Calculated properties

Within DFT-PBEsol, the (100) surface of HfCuSi2 in P4/nmm (9.1 Å film) is found to have a work function of 4.52 eV. Within r2SCAN-L, orthorhombic MoPd2 in Cmcm, orthorhombic is found to have a density of states within about 0.2 eV of the Fermi level of 0.572 states/eV per atom. tetragonal Pd12CuIn3 in P4/mmm, tetragonal was studied in hybrid DFT (HSE06), where its density of states within about 0.4 eV of the Fermi level equals 0.491 states/eV per atom. orthorhombic CoGaSn in Ima2, orthorhombic was studied in DFT (r2SCAN), where its formation energy equals 0.02 eV/atom. Within DFT-PBEsol, monoclinic TaNb2Mo7W in Cm, monoclinic is found to have a volume of 15.9 Å³/atom. Within vdW-DF-C09, hexagonal MoNi3 in P63/mmc, hexagonal is found to have a density of states within about 0.4 eV of the Fermi level of 1.070 states/eV per atom. Within DFT (r2SCAN), an As-on-Sb substitution (As_Sb) in trigonal ordered Cs0.5Na0.5CdSb in P-3m1, trigonal (1 out of 8) is found to have a density of states within about 0.4 eV of the Fermi level of 0.061 states/eV per atom. An As-on-Sb substitution (As_Sb) in cubic CuSbSe in P213, cubic (1 out of 8) was studied in PET-OMat-S (machine-learned potential), where its substitution energy equals 0.19 eV. Within DFT (LDA), monoclinic Hf4Nb2C3N3 in P2/m, monoclinic is found to have a density of states within about 0.4 eV of the Fermi level of 0.278 states/eV per atom. tetragonal Y2CoZn in P4/mmm, tetragonal was studied in MACE-MPA-0 (machine-learned potential), where its lowest optical phonon at the zone centre (negative if imaginary) equals 84.23 cm⁻¹. Within BEEF-vdW, a sheet of AsP in R-3m (2 layers) is found to have a cleavage energy of 0.09 J/m2. A neutral Ge antisite on the Rh site (Ge_Rh) in tetragonal Ba2RuRhGe2 in P-4m2, tetragonal (24-atom supercell) was studied in DFT (r2SCAN), where its density of states within about 0.4 eV of the Fermi level equals 0.649 states/eV per atom. tetragonal Ni8Sb (110) in I4/mmm, tetragonal (film thickness 10.6 Å) was studied in HSE12s, where its magnetic moment equals 0.78 μB/atom. tetragonal ordered Zr2Ge0.5Si0.5 (101) in P4/mcc, tetragonal (film thickness 4.1 Å) was studied in hybrid DFT (HSE06) (remark: doubtful: it includes the strain energy of another functional's geometry), where its surface energy equals 2.05 J/m2. hexagonal ordered Ge1.5Si1.5N4 in P-6, hexagonal was studied in DFT-PBEsol, where its onset of strong absorption (10 per μm) equals 4.683 eV, its reflectance at 589 nm equals 14.90 %, its refractive index at 589 nm equals 2.257, its extinction coefficient at 589 nm equals 0.000, its refractive index at 193 nm equals 2.769 and its extinction coefficient at 193 nm equals 0.932. Within r2SCAN-L, rhombohedral TaRh3 (0001) in R-3m, rhombohedral (film thickness 17.7 Å) is found to have a computed band gap of 0.00 eV. Within PBEsol+DMFT, a Cr-on-Al substitution (Cr_Al) in Zr3AlC2 MAX phase (1 out of 6) is found to have a largest lasting moment of a d shell in the paramagnet of 4.331 μB and a largest instantaneous moment of a d shell of 4.426 μB. Within r2SCAN+D3(BJ), a neutral H monovacancy (V_H) in cubic Rb2PdH6 in Fm-3m, cubic (36-atom supercell) is found to have a net spin moment of the cell of 1 μB and a largest spin moment on one atom of 0.191 μB. monoclinic CsRb2LaF6 (010) in C2/m, monoclinic (film thickness 7.0 Å) was studied in hybrid DFT (HSE06), where its surface energy equals 0.17 J/m2. monoclinic ScCr2Te4 (001) in C2/m, monoclinic (film thickness 12.2 Å) was studied in DFT (LDA), where its density of states within about 0.2 eV of the Fermi level equals 0.582 states/eV per atom, its spin polarisation near the Fermi level equals 54.63 % and its largest spin moment on one atom equals 3.564 μB. The (110) surface of V5Mo3 in P4/mmm (10.7 Å film) was studied in MACE-MPA-0 (machine-learned potential), where its surface energy equals 2.67 J/m2. A (001)-oriented film of Y2NiSi2 (around 9 Å in thickness, indices relative to the ordered structure's axes) was studied in MS0, where its computed band gap equals 0.00 eV. monoclinic FeSb2F8 in C2/m, monoclinic was studied in r2SCAN+rVV10, where its computed band gap equals 1.04 eV. Within DFT (r2SCAN), rhombohedral MgAg3Ga3 in R-3m, rhombohedral is found to have a formation energy of 0.01 eV/atom. monoclinic MnBeTe2 in Cm, monoclinic was studied in DFT (LDA) (remark: not the ground state), where its magnetic moment equals 1.25 μB/atom. Within DFT (r2SCAN), the (111) surface of Mn3Ir in Pm-3m (6.2 Å film) (remark: doubtful) is found to have a surface energy of 1.55 J/m2. An Ag-on-Zn substitution (Ag_Zn) (next to 5 Pd, 1 Ti and 8 Zn) in tetragonal TiPd2Zn3 in P4mm, tetragonal (1 out of 12) was studied in DFT (r2SCAN), where its density of states within about 0.4 eV of the Fermi level equals 0.458 states/eV per atom, its spin polarisation near the Fermi level equals 7.27 %, its net spin moment of the cell equals 2.882 μB and its largest spin moment on one atom equals 0.582 μB. Within SevenNet-0 (machine-learned potential), rhombohedral Cs4RbCuSb2 in R-3m, rhombohedral is found to have a bulk modulus of 14 GPa. Within MACE-MPA-0 (machine-learned potential), monoclinic Mg2TeO5 in C2/c, monoclinic is found to have a formation energy of -2.10 eV/atom. The (111) surface of L12 TiIr3 in Pm-3m (6.6 Å film) was studied in DFT (r2SCAN), where its density of states within about 0.2 eV of the Fermi level equals 1.067 states/eV per atom. Within DFT (r2SCAN), monoclinic CaTa2O6 in C2/m, monoclinic is found to have an electron effective mass of 1.22 m_e. Within PET-OMat-S (machine-learned potential), monoclinic Pd3NiSi3Ge in Pm, monoclinic is found to have a formation energy of -0.46 eV/atom.